Simulation summary

gas-phase proton-transfer reaction MoH(O)2Br + H2 → MoH2(O)2 + HBr by ωB97X-D3(BJ) -> length of the new molybdenum–hydrogen bond in the first reaction product 1.72 angstrom, Mo–H Mayer bond order in the first product (new bond) 0.94, Hirshfeld charge of Mo in the first product 0.86 e, d(H–Br) of the new bond in the second product 1.42 angstrom, Mayer's bond order for the new hydrogen-bromine bond in the second-listed product 0.99
gas-phase reaction MoO2(acac)2 + SiH(NH2)3 → MoH(O)2(acac) + Si(NH2)3(OC(CH3)(CHC(O)(CH3))), second reactant: a molecular model of a hydride on nitride; surface modeled: silicon nitride; acac: acetylacetonate by ωB97X-D3(BJ) -> length of the new molybdenum–hydrogen bond in the first reaction product 1.70 angstrom, Mo–H Mayer bond order in the first product (new bond) 0.92, Hirshfeld charge of Mo in the first product 0.86 e, d(Si–O) of the new bond in the second product 1.68 angstrom, Mayer's bond order for the new silicon-oxygen bond in the second-listed product 1.04, Hirshfeld (stockholder) charge on the second product's Si atom 0.49 e